Task: estimate the mTASK result for orthorhombic Pd(IO3)2 (space group Pbca) (structure relaxed with r2SCAN+rVV10).
Answer: calculated minimum direct band gap 1.91 eV

Task: estimate the r²SCANh result for Bi2Mo3O12 (space group P21/c) (on the r2SCAN structure).
Answer: calculated minimum direct band gap 3.61 eV
Experimentally, it has a band gap of 2.88 eV.

Q: What does G0W0@PBE give for zinc-blende MgS (r2SCAN-optimized structure)?
A: The calculated minimum direct band gap is 5.20 eV.

Task: estimate the HSEsol result for trigonal BiTeI (space group P3m1).
Answer: calculated minimum direct band gap 1.67 eV
Experiment gives BiTeI (P-3m1) a band gap of 0.38 eV.